tetragonal tungsten rhenium oxide WReO6 (space group No. 123), (110) biaxial strain, ε = -1.5% / DFT (PBE) / calculated bandgap energy: 0.0 eV
monoclinic Pd2Ni2SiGe3 (space group No. 6), (001) biaxial strain, ε = -1.5% / DFT (PBEsol) / average volume per atom: 14 Å^3/atom
monoclinic indium gallium aluminum nitride InGaAl2N4 (space group No. 6) / HSE06@PBE / calculated bandgap energy: 2.9 eV
hexagonal molybdenum carbide MoC2 (space group No. 194), lattice fixed to that of MoB2 / DFT (r2SCAN) / mean density of states in a window of roughly ±0.4 eV centred on EF: 0.492 states/eV per atom
Sr2HfNbO6 (space group I4/m) / MACE-MPA-0 (machine-learned potential) / lowest optical phonon frequency at Γ (imaginary shown as negative): -61.03 cm⁻¹
hexagonal MnNiGe (space group No. 194), uniaxially strained by +3% along [1-100] / RPBE / net magnetization: 1.1 μB/atom
trigonal magnesium cadmium zinc oxide MgCd3Zn4O8 (space group No. 156), (0001) biaxial strain, ε = +2.25% / CHGNet 0.3.0 (machine-learned potential) / total energy per atom referenced to zero strain: 5.340 meV per atom / average in-plane normal stress (+ tensile, − compressive): 2.564 GPa
hexagonal WP (tungsten phosphide) (space group No. 187), uniaxially strained by -1% along [11-20] / DFT (r2SCAN) / calculated bandgap energy: 0.0 eV; vs expt.: unstrained WP (B31, Pnma): band gap 0 eV (a metal, no gap)